Simulation summary

formula, symmetry, case, method, remark, substitutional energy [eV]
ruthenium dinitride, Pnnm, "Bi atom occupying a Ru lattice site (Bi_Ru), site fraction 1/8", r²SCAN, -, 2.9
YRh2NiB, P2/m, "Mn substituting for Ni, 1 in 6", r²SCAN, doubtful: it includes the strain energy of another functional's geometry, 0.8
Ag₂BiSbSe₄, Imma, "As atom occupying a Se lattice site (As_Se) (next to 3 Ag, 1 Bi and 2 Sb), site fraction 1/16", r2SCAN+SOC, doubtful: it includes the strain energy of another functional's geometry, 0.8
Cu₃AlTe₄, P4̄3m, "Co atom occupying an Al lattice site (Co_Al), site fraction 1/4", r2SCAN+rVV10, doubtful, 1.3
Rh2PtAl, I-4m2, "Ge substituting for Al, 1 in 8", HSE, -, 1.3
BaAg₂BSe₄, I4̄2m, "Al atom occupying a B lattice site (Al_B), site fraction 1/4", HSE, -, -2.0
Ca₂Pt₃PdSi₄, C222, "Sb atom occupying a Si lattice site (Sb_Si) (site 2 of 3), site fraction 1/12", r2SCAN+SOC, doubtful: it includes the strain energy of another functional's geometry, 1.2
KLa2TaO6, R3, "Ba substituting for K, 1 in 4", HSE, -, -0.4
AgCu₄Al₃, Pmma, "Pb atom occupying an Ag lattice site (Pb_Ag), site fraction 1/4", r2SCAN+SOC, doubtful: it includes the strain energy of another functional's geometry, 1.8
ScPdNiGa, F-43m, "Ti substituting for Sc, 1 in 8", PET-OMAD-S (machine-learned potential), -, 0.4
Cd3HgZn4Te8, R3m, "V substituting for Zn (site 2 of 4), 1 in 12", GGA-PBEsol, doubtful: it relaxed to a cell whose proportions differ from the given one's by over 8%, 1.6
Sn₂Ge₂Se₃Te, Pm, "I atom occupying a Te lattice site (I_Te) (3-fold site), site fraction 1/4", HSE, doubtful: it includes the strain energy of another functional's geometry, 0.7
Ti5ZnAl2, C2/m, "Sn substituting for Al, 1 in 8", GGA-PBEsol, doubtful: it relaxed to a cell whose proportions differ from the given one's by over 8%, 0.2
Ti₂PtPdGa₂, P6̄m2, "Pb atom occupying a Ga lattice site (Pb_Ga) (next to 3 Pd, 2 Pt and 6 Ti), site fraction 1/12", MACE-MPA-0 (machine-learned potential), -, 1.7
double perovskite MgLa₂GeO₆, -, "Re atom occupying a Ge lattice site (Re_Ge), site fraction 1/4", r2SCAN+rVV10, -, 1.7
ZrSc₃N₄, Pm3̄m, "P atom occupying a N lattice site (P_N) (next to 6 Sc), site fraction 1/16", PET-OMat-S (machine-learned potential), -, 3.0